First-principles data

Q: What does LAK on r2SCAN geometries give for a Ga atom (neighbours O at 1.87, 1.89, 1.91, 1.96 and 2.14 Å; nearest metal Zn at 2.78 Å; 4.55 Å from the defect) at an O vacancy (charge +1; the missing O was bonded to 1 Ga and 3 Zn; nearest metals Ga at 1.9 Å, Zn at 2.5 Å, Zn at 2.6 Å, Zn at 2.7 Å and Ga at 3.6 Å) in amorphous Ga-Zn oxide (Ga:Zn = 1:1) (remark: a learned potential made the glass; this form is never the stable one in HSE06)?
A: The l = 0 component of the spin population in the atom's PAW augmentation sphere is 0.004 electrons, the l = 1 projected spin population in the atom's PAW augmentation sphere is 0.004 electrons and the n_d↑ − n_d↓ in the atom's PAW sphere is 0.002 electrons.

Task: estimate the r2SCAN result for an O atom (neighbours Zn at 1.90 Å (which has 2 O), Ga at 1.97 Å (5 O), Zn at 2.07 Å (3 O), Zn at 2.16 Å (5 O); 2.45 Å from the defect) at an O vacancy holding one H (charge 0; as H on metal; the missing O was bonded to 1 Ga and 3 Zn; nearest metals Zn at 1.8 Å, Ga at 1.8 Å, Zn at 2.9 Å, Zn at 3.4 Å and Zn at 3.4 Å) in amorphous In-Ga-Zn-O (In:Ga:Zn = 1:1:2) (remark: a learned potential made the glass; this form is never the stable one in HSE06).
Answer: l = 0 component of the spin population in the atom's PAW augmentation sphere 0.004 electrons and l = 1 projected spin population in the atom's PAW augmentation sphere 0.047 electrons

Q: What does HSE06 on r2SCAN geometries give for a Ga atom (neighbours O at 1.86, 1.87, 1.97 and 2.01 Å; H at 1.69 Å; nearest metal Ga at 2.94 Å; 1.69 Å from the defect) at an O vacancy holding one H (charge 0; as H on metal; the missing O was bonded to 3 Ga; nearest metals Ga at 1.6 Å, Ga at 2.0 Å, Ga at 2.1 Å, Ga at 3.3 Å and Ga at 3.4 Å) in amorphous-phase Ga2O3 (remark: a learned potential made the glass; this form is never the stable one in HSE06)?
A: The l = 0 component of the spin population in the atom's PAW augmentation sphere is 0.039 electrons, the l = 1 projected spin population in the atom's PAW augmentation sphere is 0.044 electrons and the n_d↑ − n_d↓ in the atom's PAW sphere is 0.008 electrons.

Task: estimate the LAK on r2SCAN geometries result for a Ga atom (neighbours O at 1.86, 1.91, 1.93 and 2.16 Å; nearest metal Ga at 2.96 Å; 1.78 Å from the defect) with the most spin in its sphere at an O vacancy (charge +1; the missing O was bonded to 1 In, 2 Ga and 1 Zn; nearest metals Ga at 1.8 Å, Ga at 2.3 Å, In at 2.3 Å, Zn at 2.8 Å and Ga at 3.4 Å) in amorphous In-Ga-Zn-O (In:Ga:Zn = 2:3:1) (remark: a learned potential made the glass; this form is never the stable one in HSE06).
Answer: l = 0 component of the spin population in the atom's PAW augmentation sphere 0.084 electrons, l = 1 projected spin population in the atom's PAW augmentation sphere 0.092 electrons and n_d↑ − n_d↓ in the atom's PAW sphere 0.008 electrons

Q: What does LAK on r2SCAN geometries give for an In atom (neighbours O at 2.13, 2.17, 2.20 and 2.32 Å; nearest metal Zn at 2.97 Å; 2.26 Å from the defect) with the most spin in its sphere at an O vacancy (charge +1; the missing O was bonded to 2 In, 1 Ga and 1 Zn; nearest metals Zn at 2.2 Å, In at 2.3 Å, In at 2.3 Å, Ga at 2.5 Å and Zn at 3.3 Å) in amorphous-phase InGaZnO4 (remark: a learned potential made the glass; the structure isn't a minimum in HSE06; it may ionize in a larger cell; this form is never the stable one in HSE06)?
A: The l = 0 component of the spin population in the atom's PAW augmentation sphere is 0.160 electrons, the l = 1 projected spin population in the atom's PAW augmentation sphere is 0.083 electrons and the n_d↑ − n_d↓ in the atom's PAW sphere is -0.003 electrons.

Q: What does LAK on r2SCAN geometries give for an O atom (neighbours Ga at 1.84 Å (which has 4 O), Zn at 1.93 Å (4 O), In at 2.10 Å (3 O); 3.16 Å from the defect) at an O vacancy holding two H (charge +1; as one H on metal and a hydroxyl; the missing O was bonded to 2 In and 1 Ga; nearest metals Ga at 1.9 Å, In at 2.4 Å, In at 2.5 Å, Zn at 3.2 Å and Zn at 3.7 Å) in amorphous In-Ga-Zn oxide (In:Ga:Zn = 5:1:6) (remark: a learned potential made the glass; this form is never the stable one in HSE06)?
A: The l = 0 component of the spin population in the atom's PAW augmentation sphere is 0.008 electrons and the l = 1 projected spin population in the atom's PAW augmentation sphere is 0.051 electrons.

Task: estimate the r2SCAN result for a Ga atom (neighbours O at 1.89, 1.91, 1.92, 1.95 and 1.96 Å; nearest metal Ga at 2.93 Å; 4.8 Å from the defect) at an O vacancy (charge +1; the missing O was bonded to 1 In and 3 Ga; nearest metals Ga at 1.8 Å, Ga at 1.8 Å, Ga at 2.3 Å, In at 2.8 Å and Ga at 3.1 Å) in amorphous In-Ga mixed oxide with a molar In-to-Ga ratio of 1:2 (remark: a learned potential made the glass; this form is never the stable one in HSE06).
Answer: l = 0 component of the spin population in the atom's PAW augmentation sphere 0.002 electrons, l = 1 projected spin population in the atom's PAW augmentation sphere 0.002 electrons and n_d↑ − n_d↓ in the atom's PAW sphere 0.001 electrons

Q: What does HSE06 on r2SCAN geometries give for a Zn atom (neighbours O at 1.95, 1.97, 2.02 and 2.03 Å; H at 1.68 Å; nearest metal Zn at 2.84 Å; 1.68 Å from the defect) at interstitial H (charge 0; as H on metal; nearest metals Zn at 1.7 Å, In at 2.4 Å, Zn at 2.8 Å, In at 2.9 Å and Zn at 3.1 Å) in amorphous In-Zn mixed oxide with a molar In-to-Zn ratio of 1:2 (remark: a learned potential made the glass; the structure isn't a minimum in HSE06; this form is never the stable one in HSE06)?
A: The l = 0 component of the spin population in the atom's PAW augmentation sphere is -0.015 electrons, the l = 1 projected spin population in the atom's PAW augmentation sphere is -0.003 electrons and the n_d↑ − n_d↓ in the atom's PAW sphere is 0.100 electrons.

Task: estimate the r2SCAN result for an O atom (neighbours Ga at 1.93 Å (which has 5 O), Ga at 1.93 Å (5 O), In at 2.09 Å (5 O); 3.69 Å from the defect) at an O vacancy (charge +1; the missing O was bonded to 1 In, 1 Ga and 1 Zn; nearest metals In at 2.3 Å, Zn at 2.3 Å, Ga at 2.6 Å, Zn at 3.2 Å and Ga at 3.6 Å) in amorphous In-Ga-Zn-O (In:Ga:Zn = 1:3:2) (remark: a learned potential made the glass; it may ionize in a larger cell; this form is never the stable one in HSE06).
Answer: l = 0 component of the spin population in the atom's PAW augmentation sphere 0.006 electrons and l = 1 projected spin population in the atom's PAW augmentation sphere 0.061 electrons

Task: estimate the r2SCAN result for an H atom (neighbours Ga at 1.59 Å (which has 3 O); nearest O at 2.50 and 2.60 Å) at an O vacancy holding one H (charge 0; as H on metal; the missing O was bonded to 1 In, 1 Ga and 2 Zn; nearest metals In at 1.7 Å, In at 2.2 Å, In at 2.3 Å, Zn at 2.9 Å and Ga at 3.4 Å) in amorphous In-Ga-Zn-O (In:Ga:Zn = 4:2:3) (remark: a learned potential made the glass; this form is never the stable one in HSE06).
Answer: l = 0 component of the spin population in the atom's PAW augmentation sphere 0.002 electrons

Q: What does r2SCAN give for an O atom (neighbours Ga at 1.81 Å (which has 3 O), Ga at 2.09 Å (5 O), In at 2.09 Å (5 O); 3.63 Å from the defect) at interstitial H (charge 0; as a hydroxyl; nearest metals Ga at 2.1 Å, Ga at 2.4 Å, Zn at 2.4 Å, Ga at 2.6 Å and Ga at 3.3 Å) in amorphous In-Ga-Zn-O (In:Ga:Zn = 1:4:1) (remark: a learned potential made the glass; it may ionize in a larger cell; this form is never the stable one in HSE06)?
A: The l = 0 component of the spin population in the atom's PAW augmentation sphere is 0.005 electrons and the l = 1 projected spin population in the atom's PAW augmentation sphere is 0.075 electrons.

Q: What does HSE06 on r2SCAN geometries give for a Zn atom (neighbours O at 2.03, 2.05, 2.06 and 2.08 Å; H at 1.82 Å; nearest metal Zn at 2.97 Å; 1.82 Å from the defect) at interstitial H (charge 0; as H on metal; nearest metals Zn at 1.8 Å, Zn at 1.8 Å, Zn at 2.9 Å, Zn at 3.1 Å and In at 3.6 Å) in amorphous In-Zn mixed oxide with a molar In-to-Zn ratio of 1:1 (remark: a learned potential made the glass; this form is never the stable one in HSE06)?
A: The l = 0 component of the spin population in the atom's PAW augmentation sphere is -0.010 electrons, the l = 1 projected spin population in the atom's PAW augmentation sphere is 0.008 electrons and the n_d↑ − n_d↓ in the atom's PAW sphere is 0.047 electrons.

Q: What does r2SCAN give for an In atom (neighbours O at 2.09, 2.13, 2.15, 2.21, 2.28 and 2.41 Å; nearest metal Ga at 3.15 Å; 5.06 Å from the defect) at an O vacancy (charge +1; the missing O was bonded to 2 Ga and 1 Zn; nearest metals Ga at 1.7 Å, Zn at 2.0 Å, Ga at 2.6 Å, Zn at 3.4 Å and Ga at 3.5 Å) in amorphous In-Ga-Zn-O (In:Ga:Zn = 1:2:1) (remark: a learned potential made the glass; this form is never the stable one in HSE06)?
A: The l = 0 component of the spin population in the atom's PAW augmentation sphere is 0.001 electrons, the l = 1 projected spin population in the atom's PAW augmentation sphere is 0.001 electrons and the n_d↑ − n_d↓ in the atom's PAW sphere is 0.001 electrons.

Q: What does HSE06 on r2SCAN geometries give for a Zn atom (neighbours O at 1.95, 2.04, 2.10 and 2.28 Å; nearest metal Zn at 2.78 Å; 1.68 Å from the defect) at an O vacancy (charge +1; the missing O was bonded to 1 Ga and 3 Zn; nearest metals Zn at 1.7 Å, Zn at 1.7 Å, Zn at 2.5 Å, Ga at 2.8 Å and Zn at 3.1 Å) in amorphous In-Ga-Zn-O (In:Ga:Zn = 1:3:6) (remark: a learned potential made the glass; this form is never the stable one in HSE06)?
A: The l = 0 component of the spin population in the atom's PAW augmentation sphere is 0.051 electrons, the l = 1 projected spin population in the atom's PAW augmentation sphere is 0.042 electrons and the n_d↑ − n_d↓ in the atom's PAW sphere is 0.008 electrons.

Q: What does LAK on r2SCAN geometries give for a Ga atom (neighbours O at 1.84, 1.84 and 1.88 Å; nearest metal Ga at 3.03 Å; 1.98 Å from the defect) with the most spin in its sphere at an O vacancy (charge +1; the missing O was bonded to 2 In, 1 Ga and 1 Zn; nearest metals Ga at 2.0 Å, Zn at 2.5 Å, In at 2.7 Å, In at 3.1 Å and In at 3.6 Å) in amorphous In-Ga-Zn oxide (In:Ga:Zn = 3:2:1) (remark: a learned potential made the glass; it may ionize in a larger cell; this form is never the stable one in HSE06)?
A: The l = 0 component of the spin population in the atom's PAW augmentation sphere is 0.104 electrons, the l = 1 projected spin population in the atom's PAW augmentation sphere is 0.095 electrons and the n_d↑ − n_d↓ in the atom's PAW sphere is 0.006 electrons.

Task: estimate the LAK on r2SCAN geometries result for a Zn atom (neighbours O at 1.89, 1.90, 2.06, 2.22 and 2.39 Å; nearest metal Ga at 2.75 Å; 2.97 Å from the defect) at interstitial H (charge 0; as H on metal; nearest metals Zn at 1.7 Å, Zn at 1.9 Å, Zn at 2.9 Å, Zn at 3.0 Å and Ga at 3.1 Å) in amorphous Ga-Zn oxide (Ga:Zn = 1:2) (remark: a learned potential made the glass; this form is never the stable one in HSE06).
Answer: l = 0 component of the spin population in the atom's PAW augmentation sphere -0.003 electrons, l = 1 projected spin population in the atom's PAW augmentation sphere -0.002 electrons and n_d↑ − n_d↓ in the atom's PAW sphere 0.007 electrons

Task: estimate the HSE06 on r2SCAN geometries result for a Ga atom (neighbours O at 1.83, 1.87, 1.87 and 1.88 Å; nearest metal Ga at 3.01 Å; 4.72 Å from the defect) at an O vacancy (charge +1; the missing O was bonded to 1 In and 2 Ga; nearest metals In at 2.0 Å, Ga at 2.0 Å, Ga at 3.1 Å, Ga at 3.1 Å and Ga at 3.5 Å) in amorphous In-Ga oxide (In:Ga = 1:5) (remark: a learned potential made the glass; this form is never the stable one in HSE06).
Answer: l = 0 component of the spin population in the atom's PAW augmentation sphere 0.007 electrons, l = 1 projected spin population in the atom's PAW augmentation sphere 0.006 electrons and n_d↑ − n_d↓ in the atom's PAW sphere 0.001 electrons

Q: What does LAK on r2SCAN geometries give for an In atom (neighbours O at 2.12, 2.13, 2.14, 2.15 and 2.18 Å; nearest metal In at 2.99 Å; 2.16 Å from the defect) with the most spin in its sphere at an O vacancy (charge +1; the missing O was bonded to 4 In; nearest metals In at 2.2 Å, In at 2.3 Å, In at 2.5 Å, In at 2.7 Å and Ga at 3.3 Å) in amorphous In-Ga-Zn-O (In:Ga:Zn = 4:1:1) (remark: a learned potential made the glass; it may ionize in a larger cell; this form is never the stable one in HSE06)?
A: The l = 0 component of the spin population in the atom's PAW augmentation sphere is 0.045 electrons, the l = 1 projected spin population in the atom's PAW augmentation sphere is 0.040 electrons and the n_d↑ − n_d↓ in the atom's PAW sphere is 0.009 electrons.

Task: estimate the r2SCAN result for a Zn atom (neighbours O at 1.92, 1.98, 2.03 and 2.05 Å; nearest metal Zn at 2.85 Å; 4.3 Å from the defect) at an O vacancy (charge +1; the missing O was bonded to 2 Ga and 1 Zn; nearest metals Ga at 1.6 Å, Zn at 2.0 Å, Ga at 2.9 Å, Zn at 3.0 Å and Ga at 3.4 Å) in amorphous Ga-Zn mixed oxide with a molar Ga-to-Zn ratio of 1:5 (remark: a learned potential made the glass; this form is never the stable one in HSE06).
Answer: l = 0 component of the spin population in the atom's PAW augmentation sphere 0.002 electrons, l = 1 projected spin population in the atom's PAW augmentation sphere 0.002 electrons and n_d↑ − n_d↓ in the atom's PAW sphere 0.001 electrons

Task: estimate the r2SCAN result for an In atom (neighbours O at 2.12, 2.15, 2.15, 2.17 and 2.34 Å; nearest metal In at 3.13 Å; 2.12 Å from the defect) with the most spin in its sphere at an O vacancy (charge +1; the missing O was bonded to 3 In and 1 Zn; nearest metals In at 2.1 Å, In at 2.3 Å, Zn at 2.6 Å, In at 2.7 Å and Zn at 2.9 Å) in amorphous In-Ga-Zn-O (In:Ga:Zn = 3:1:1) (remark: a learned potential made the glass; it may ionize in a larger cell; this form is never the stable one in HSE06).
Answer: l = 0 component of the spin population in the atom's PAW augmentation sphere 0.045 electrons, l = 1 projected spin population in the atom's PAW augmentation sphere 0.024 electrons and n_d↑ − n_d↓ in the atom's PAW sphere 0.006 electrons

Task: estimate the HSE06 on r2SCAN geometries result for an In atom (neighbours O at 2.07, 2.13, 2.15, 2.21, 2.27 and 2.43 Å; nearest metal Ga at 2.94 Å; 4.46 Å from the defect) at an O vacancy holding one H (charge 0; as H on metal; the missing O was bonded to 2 In and 1 Ga; nearest metals In at 2.0 Å, In at 2.1 Å, In at 3.4 Å, In at 3.5 Å and In at 3.7 Å) in amorphous In-Ga mixed oxide with a molar In-to-Ga ratio of 3:1 (remark: a learned potential made the glass; this form is never the stable one in HSE06).
Answer: l = 0 component of the spin population in the atom's PAW augmentation sphere 0.001 electrons, l = 1 projected spin population in the atom's PAW augmentation sphere 0.000 electrons and n_d↑ − n_d↓ in the atom's PAW sphere 0.001 electrons

Task: estimate the r2SCAN result for an H atom (neighbours Ga at 2.04 Å (which has 4 O), Ga at 2.14 Å (4 O); nearest O at 2.00 and 2.09 Å) with the most spin in its sphere at interstitial H (charge 0; as H on metal; nearest metals Ga at 2.0 Å, Ga at 2.1 Å, Ga at 2.3 Å, Ga at 2.5 Å and Ga at 3.0 Å) in amorphous Ga-Zn mixed oxide with a molar Ga-to-Zn ratio of 5:1 (remark: a learned potential made the glass; this form is never the stable one in HSE06).
Answer: l = 0 component of the spin population in the atom's PAW augmentation sphere 0.288 electrons

Task: estimate the r2SCAN result for an In atom (neighbours O at 2.08, 2.10, 2.14, 2.19 and 2.20 Å; nearest metal In at 3.13 Å; 2.27 Å from the defect) at an O vacancy (charge +1; the missing O was bonded to 2 In and 1 Zn; nearest metals In at 2.1 Å, In at 2.3 Å, Zn at 2.3 Å, In at 3.0 Å and In at 3.2 Å) in amorphous In-Ga-Zn oxide (In:Ga:Zn = 2:1:3) (remark: a learned potential made the glass; this form is never the stable one in HSE06).
Answer: l = 0 component of the spin population in the atom's PAW augmentation sphere 0.002 electrons, l = 1 projected spin population in the atom's PAW augmentation sphere 0.003 electrons and n_d↑ − n_d↓ in the atom's PAW sphere 0.004 electrons

Q: What does r2SCAN give for a Ga atom (neighbours O at 1.82, 1.85, 1.88 and 1.94 Å; nearest metal Ga at 2.94 Å; 4.19 Å from the defect) at interstitial H (charge 0; as H on metal; nearest metals Ga at 1.9 Å, Ga at 2.5 Å, In at 2.7 Å, Ga at 2.7 Å and In at 2.7 Å) in amorphous In-Ga mixed oxide with a molar In-to-Ga ratio of 1:1 (remark: a learned potential made the glass; this form is never the stable one in HSE06)?
A: The l = 0 component of the spin population in the atom's PAW augmentation sphere is 0.003 electrons, the l = 1 projected spin population in the atom's PAW augmentation sphere is 0.004 electrons and the n_d↑ − n_d↓ in the atom's PAW sphere is 0.001 electrons.

Task: estimate the LAK on r2SCAN geometries result for a Zn atom (neighbours O at 1.91, 1.94 and 2.04 Å; nearest metal Ga at 3.01 Å; 1.86 Å from the defect) at an O vacancy (charge +1; the missing O was bonded to 1 In, 1 Ga and 1 Zn; nearest metals Ga at 1.8 Å, Zn at 1.9 Å, In at 2.4 Å, Zn at 3.3 Å and Zn at 3.4 Å) in amorphous In-Ga-Zn-O (In:Ga:Zn = 2:1:2) (remark: a learned potential made the glass; this form is never the stable one in HSE06).
Answer: l = 0 component of the spin population in the atom's PAW augmentation sphere 0.043 electrons, l = 1 projected spin population in the atom's PAW augmentation sphere 0.050 electrons and n_d↑ − n_d↓ in the atom's PAW sphere 0.008 electrons

Task: estimate the LAK on r2SCAN geometries result for an H atom (neighbours Zn at 1.74 Å (which has 5 O); nearest O at 2.42 and 2.48 Å) with the most spin in its sphere at interstitial H (charge 0; as H on metal; nearest metals Zn at 1.7 Å, In at 2.7 Å, In at 2.9 Å, Zn at 2.9 Å and In at 3.5 Å) in amorphous In-Ga-Zn oxide (In:Ga:Zn = 5:1:3) (remark: a learned potential made the glass; the structure isn't a minimum in HSE06; this form is never the stable one in HSE06).
Answer: l = 0 component of the spin population in the atom's PAW augmentation sphere 0.260 electrons

Q: What does r2SCAN give for a Zn atom (neighbours O at 1.97, 2.00 and 2.11 Å; nearest metal Zn at 2.48 Å; 1.69 Å from the defect) at an O vacancy (charge +1; the missing O was bonded to 1 In and 3 Zn; nearest metals Zn at 1.7 Å, Zn at 2.3 Å, Zn at 2.4 Å, In at 2.6 Å and Zn at 3.3 Å) in amorphous In-Zn mixed oxide with a molar In-to-Zn ratio of 1:5 (remark: a learned potential made the glass; this form is never the stable one in HSE06)?
A: The l = 0 component of the spin population in the atom's PAW augmentation sphere is 0.055 electrons, the l = 1 projected spin population in the atom's PAW augmentation sphere is 0.040 electrons and the n_d↑ − n_d↓ in the atom's PAW sphere is 0.021 electrons.